First-principles data

| Formula | Symmetry | Case | Theory | Surface energy [J/m²] |
|---|---|---|---|---|
| In2Ag2Te3S | C2 | (11-1)-oriented surface | r2SCAN+rVV10 | 0.41 |